| compound | symmetry | system | theory | remark | ΔE_f [eV] |
|---|---|---|---|---|---|
| LaTl2BiSe4 | P2/m | neutral Bi-on-Tl antisite (site 1 of 2), 32-atom cell, from the pure elements | hybrid DFT (HSE06) | doubtful: it includes the strain energy of another functional's geometry | 2.1 |